DFT results

A C atom (bonded to 3 F, and to Ir of the surface) of intact adsorbed CF3 on pristine Ir(111) (adsorbed at an areal density of 0.98/nm²) was studied in r²SCAN on r²SCAN+rVV10 geometries, where its C Bader charge (ground state) equals 1.69 e, its Bader charge of C with the core hole (hole charge included) equals 0.89 e and its Bader electrons gained by the adsorbate upon core-hole creation (overestimates the charge transfer) equals 0.68.
Pb-doped antipolar orthorhombic Pbca ZrO₂ with 6.25% Pb on the cation sites and 3.12% charge-compensating O vacancies on the O sites (zero external stress, random alloy modelled by one Zr₃₀Pb₂O₆₂ SQS) was studied in HSE06 on r²SCAN+rVV10 geometries (remark: not checked against measurements), where its highest occupied state relative to that of the ferroelectric Pca2_1 phase (anion alignment) equals -0.03 eV and its lowest unoccupied level relative to that of the polar Pca21 phase, aligned at the anions equals 0.06 eV.